Calculated properties

Task: estimate the PET-OMat-S (machine-learned potential) result for Ba2NiPd3P8 (P-4m2).
Answer: volume per atom 20 A^3/atom

Q: What does PET-OMAD-S+D3(BJ) (machine-learned potential) give for Mg2Al2Te2Se3 (C2/m)?
A: The volume per atom is 24 A^3/atom.

Q: What does r2SCAN give for MnPt2Al (P4/mmm) (remark: not the ground state)?
A: The volume per atom is 15 A^3/atom.

Task: estimate the PET-OMat-S (machine-learned potential) result for MnNi2O4 (Fd-3m).
Answer: volume per atom 11 A^3/atom

Q: What does PET-OMat-S (machine-learned potential) give for Ta3Co5 (Cmmm)?
A: The volume per atom is 13 A^3/atom.

Task: estimate the r2SCAN+rVV10 result for titanium orthosilicate (P6_3mc).
Answer: volume per atom 20 A^3/atom

Q: What does PET-MAD-S 1.6+D3(BJ) (machine-learned potential) give for Bi4SSe5 (Cm)?
A: The volume per atom is 28 A^3/atom.

Q: What does PBEsol give for CrRu (Pm-3m)?
A: The volume per atom is 13 A^3/atom.

Task: estimate the rVV10 result for As2Sb2TeSe2 (Pm).
Answer: volume per atom 28 A^3/atom

Q: What does MACE-MPA-0 (machine-learned potential) give for Ta4Cr3WN4 (I4mm)?
A: The volume per atom is 11 A^3/atom.

Task: estimate the PBEsol result for Y3CuZn2 (P4/mmm).
Answer: volume per atom 21 A^3/atom

Task: estimate the PET-OMat-S (machine-learned potential) result for Co6Ga5Ge (Cmmm).
Answer: volume per atom 12 A^3/atom